## tetragonal HfZr₂TiN₄ (No. 119), neutral Hf on the Ti site (Hf_Ti), 32-atom cell
PBEsol+DMFT results
maximum long-time d-shell magnetic moment in the paramagnetic phase: 0.187 μB
maximum instantaneous local moment of a d shell: 1.460 μB

## orthorhombic LaMn₂B₂ (No. 69)
PBEsol+DMFT results
maximum long-time d-shell magnetic moment in the paramagnetic phase: 0.930 μB
maximum instantaneous local moment of a d shell: 2.129 μB
quasiparticle mass enhancement: 1.964

## rhombohedral Na₂PbMnBr₆ (No. 146), Br-site I (I_Br) (site 1 of 2), 1 in 18
PBEsol+DMFT results
maximum long-time d-shell magnetic moment in the paramagnetic phase: 4.876 μB
maximum instantaneous local moment of a d shell: 4.889 μB

## monoclinic Mn₃TeO₈ (No. 12), O-site N (N_O) (site 1 of 3), 12.5% N
PBEsol+DMFT results
remark: not the ground state
maximum long-time d-shell magnetic moment in the paramagnetic phase: 3.614 μB
maximum instantaneous local moment of a d shell: 3.764 μB

## cubic trimanganese silicide (Mn₃Si) (No. 225), Si-site Zn (Zn_Si), 1 in 8
PBEsol+DMFT results
maximum long-time d-shell magnetic moment in the paramagnetic phase: 2.394 μB
maximum instantaneous local moment of a d shell: 2.837 μB

## NaCl-type manganese mononitride, Mn-site Ag (Ag_Mn), 1 in 16
PBEsol+DMFT results
remark: not the ground state
maximum long-time d-shell magnetic moment in the paramagnetic phase: 3.780 μB
maximum instantaneous local moment of a d shell: 3.946 μB

## Ti4CoZn3 (P4/mmm)
PBEsol+DMFT results
maximum long-time d-shell magnetic moment in the paramagnetic phase: 0.430 μB
maximum instantaneous local moment of a d shell: 1.746 μB

## tetragonal ZrTiAg(101) slab (No. 129), 9.7 Å film
PBEsol+DMFT results
maximum long-time d-shell magnetic moment in the paramagnetic phase: 0.575 μB
maximum instantaneous local moment of a d shell: 1.768 μB
quasiparticle mass enhancement: 1.176

## trigonal Ni₂In₃ (No. 164), In-site Y (Y_In) (6-fold site), 11.1% Y
PBEsol+DMFT results
maximum long-time d-shell magnetic moment in the paramagnetic phase: 0.040 μB
maximum instantaneous local moment of a d shell: 0.958 μB

## HfV2O6 (C2/m), Fe substituting for V, 1 in 6
PBEsol+DMFT results
maximum long-time d-shell magnetic moment in the paramagnetic phase: 4.641 μB
maximum instantaneous local moment of a d shell: 4.678 μB

## ErV2Ga4 (I4/mmm)
PBEsol+DMFT results
maximum long-time d-shell magnetic moment in the paramagnetic phase: 0.364 μB
maximum instantaneous local moment of a d shell: 1.929 μB
quasiparticle mass enhancement: 1.333

## tetragonal TiV₃N (No. 123)
PBEsol+DMFT results
maximum long-time d-shell magnetic moment in the paramagnetic phase: 0.466 μB
maximum instantaneous local moment of a d shell: 2.052 μB
quasiparticle mass enhancement: 1.396